DFT results

PBE+D3(BJ) gives a sheet of VSSe (P6<sub>3</sub>mc, No. 186) (1 layer) an energy of formation of -0.7 eV per atom.
HSE06@PBE gives the (0001) face of hexagonal GeO<sub>2</sub> (11.2 Å film) an ionization potential of 9.6 eV.
EAM (force field) predicts that the (10-10) surface of Cu2Al3 (P-3m1) (14.4 Å film) has a surface energy of 1.3 J/m².
LDA predicts that a neutral Tl-site vacancy (site 1 of 2) in Mg<sub>3</sub>Hf<sub>3</sub>Tl<sub>2</sub> (Amm2, No. 38) (32-atom cell) has a density of states within about 0.4 eV of the Fermi level of 0.696 states/eV per atom.
PBEsol gives the (010) face of ordered Mg<sub>0.75</sub>Zn<sub>0.25</sub>O (C2/m, No. 12) (6.0 Å film) a mean distance to the nearest neighbour of 1.994 Å, a distance between the film's outermost nuclei of 4.522 Å and a shortest distance between two atoms of 1.978 Å.
HSE06@PBE predicts that Pb3SSe2 (P-3m1) has a computed smallest direct gap of 0.780 eV.
PBEsol predicts that Y<sub>2</sub>AgAuTi<sub>4</sub>O<sub>12</sub> (Pm, No. 6) has a volume of 12 Å³ per atom.
PET-OMAD-S (machine-learned potential) gives a neutral Ta vacancy (site 2 of 2) in TaC (P63mc) (32-atom cell, Ta-rich) a defect formation energy of 4.2 eV.
SCC-DFTB (tight binding) predicts that the (0001) surface of hcp Ag (P63/mmc) (14.4 Å film) has a computed band gap of 0.0 eV. When bulk Ag (phase not stated) is measured, the band gap is 0 eV (a metal, no gap).
LDA gives Sc6B2TlSn (Fm-3m) (remark: doubtful: it includes the strain energy of another functional's geometry) an energy of mixing from Sc3BSn and Sc3BTl in the Pm-3m structure of -6.709 meV/atom.
PET-OMAD-S (machine-learned potential) gives Bi<sub>2</sub>Se<sub>2</sub>IBr (Pmn2<sub>1</sub>, No. 31) (remark: doubtful: the cell and its end members may not have kept one structure) an energy of mixing from BiSeI and BiSeBr in the Pnma structure of 2.843 meV/atom.
PBE predicts that the (100) face of TaMn (Cmmm, No. 65) (6.4 Å film) has a mean distance to the nearest neighbour of 2.556 Å, a distance between the film's outermost nuclei of 4.984 Å and a shortest distance between two atoms of 2.477 Å.
PBE+D3(BJ) predicts that HfZrSe2Te2 (P2/m) has a lowest optical phonon at the zone centre (negative if imaginary) of 60.74 cm⁻¹.
optB86b-vdW predicts that a neutral Ga-site vacancy (site 1 of 2) in Ag<sub>3</sub>Li<sub>3</sub>Ga<sub>2</sub> (P-6m2, No. 187) (24-atom cell) has a density of states within about 0.4 eV of the Fermi level of 0.330 states/eV per atom.
r2SCAN predicts that Al substituting for Si (site 1 of 2) in 4H-SiC (P63mc) (1 in 16) has a lattice constant a of 3.084 Å, a lattice constant c of 10.14 Å, a mean distance from the doped site to its 4 nearest neighbours of 1.975 Å and a change in volume per atom of 1.041 %.
PBEsol predicts that a neutral Hf vacancy (site 1 of 2) in Hf2TiVO8 (P1) (36-atom cell, from the pure elements) (remark: doubtful: it relaxed to a cell whose proportions differ from the given one's by over 8%) has a defect formation energy of 8.6 eV.